When the band of the symmetric Mo-Cl stretch of Cl bonded to Mo (mixed with the motion of the slab's own bonds; one mode per cell) at the reacting site after the step Si-H* + MoCl5 → Si-MoCl4* + HCl on Si(100)-(2×1), with one H on each dimer atom (1.2 nm² cell) is calculated with r²SCAN+rVV10 (remark: not checked against measurements; this method's intensities are noisy on Si and Ge, and weak ones by twofold or more; the product may have lower forms; less sure, as it couples to atoms that were held), the IR intensity per cell from the dynamic dipole normal to the surface is 16 km/mol.
We ran rev-vdW-DF2 on the band of the O-H stretch of OH bonded to Si (one mode per cell) at the reacting site before the step O-H* + SiMe3(NMe2) → O-SiMe3* + HNMe2 on dried non-crystalline SiO$_2$ with strained, surface-exposed Si and an areal density of 1.4 free OH per nm² (slab model with a cell area of 1.5 nm²) (remark: not checked against measurements; one small patch, and a learned potential made the glass) and found that its IR intensity per cell from the dynamic dipole normal to the surface is 5.3 km/mol.